Computed values

| Compound | Case | Functional | Remark | Result |
|---|---|---|---|---|
| amorphous phase of In-Ga-Zn-O with 3:2:1 cation stoichiometry | O atom (neighbours Ga at 1.86 Å (which has 3 O), In at 2.05 Å (6 O), In at 2.26 Å (6 O); 3.06 Å from the defect) at an O vacancy holding two H (charge +1; as H2; the missing O was bonded to 2 In, 1 Ga and 1 Zn; nearest metals Ga at 2.0 Å, Zn at 2.6 Å, In at 2.8 Å, In at 3.1 Å and In at 3.6 Å) | r2SCAN | not checked against measurements; a learned potential made the glass; it may ionize in a larger cell; this form is never the stable one in HSE06 | ¹⁷O Fermi contact term -73.0 MHz; ¹⁷O hyperfine principal value (smallest in magnitude) -63.2 MHz; principal ¹⁷O HFCC (middle in magnitude) -63.9 MHz; ¹⁷O hyperfine tensor eigenvalue of greatest magnitude -91.8 MHz |
| amorphous Al2O3 with 7.2 OH per nm² | reaction [C5H7O2]* + Mo(PhEt)2 → [C5H7O2]Mo(PhEt)* + PhEt (Mo(PhEt)2 = bis(ethylbenzene)molybdenum) at a full inhibitor layer of acetylacetone (enol) (bound by Hacac + OH* → C5H7O2* + H2O; 3.6 per nm²), less one molecule per cell,, 1.11 nm² cell, gas at 10 Pa | transition-state theory on r2SCAN+rVV10 | not checked against measurements; one patch of a glass that a learned potential made; the slab has a lower form; with estimated vibrations | −kB d ln k_des/d(1/T) of the gaseous product at 250 °C 0.57 eV; log₁₀ of the Arrhenius prefactor for desorption of the gaseous reaction product, in s⁻¹, at 250 °C 16.7; log10 of the rate coefficient for desorption of the gaseous product in s⁻¹ at 250 °C 11.2 |
| clean m-HfO2(001) | etch step CH3Cl(g) → CH3 (on 1 O) + Cl (on 2 Hf) (CH3Cl breaking its C-Cl bond), 1.06 nm² cell | r2SCAN+rVV10 | the surface is metastable, as it has a lower form | transition-state Bader charge of the reacting Hf atom 2.67 e; transition-state Bader charge of the reacting O atom -1.23 e; transition-state Bader charge of the reacting C atom 0.09 e; transition-state Bader charge of the reacting Cl atom -0.55 e |
| O2* → 2 O* on Ni(111) | - | RPBE//rev-vdW-DF2 | not checked against measurements | reaction energy with each species adsorbed separately -3.09 eV |